PbMgSe2(11-20) surface (space group R3m), film thickness 10.0 Å | HSE06 | mean nearest-neighbour distance: 2.663 Å | separation of the film's two opposite outermost atomic planes: 9.900 Å | shortest interatomic distance: 2.533 Å
wolframite NbInO4(010) surface, film thickness 5.8 Å | HSE06 | mean nearest-neighbour distance: 1.911 Å | separation of the film's two opposite outermost atomic planes: 4.457 Å | shortest interatomic distance: 1.844 Å